Simulation summary

tetragonal Co4Ni4N in I4/mmm, #139, +3.6% uniaxial strain along [001] | PBEsol+SOC | DOS within ~0.2 eV of EF 1.414 states/eV per atom | highest spin moment of any atom 1.262 μ_B | maximum absolute site-resolved orbital moment m_orb 0.063 μ_B